With Stillinger-Weber (force field), we obtain for a free-standing 2D crystal of Mo4TeSeS6 a mixing energy relative to isostructural Mo<sub>2</sub>SeS<sub>3</sub> and Mo<sub>2</sub>TeS<sub>3</sub> sheets of 1.693 meV atom⁻¹.